Simulation summary

| crystal | symmetry | theory | DOS at the Fermi level (SOC included) [per eV per atom] |
|---|---|---|---|
| Ca₃PtGa₃ | C2/m | r2SCAN meta-GGA | 0.61 |
| Sr₂Rh₃CuBi₄ | P-4m2 | r2SCAN+rVV10 | 0.62 |
| Y2CoSb | P21/m | r2SCAN meta-GGA | 0.58 |
| CaCu₂Au₁₀ | Fmmm | r2SCAN meta-GGA | 0.28 |